DFT results

Task: estimate the r2SCAN result for amorphous SiO2 with one added W atom (defect charge +3, energetically preferred site of each cell, arithmetic mean over cells) (remark: this method missed its lab check; a learned potential made the glass).
Answer: distance from W to its nearest neighbor 2.02 Å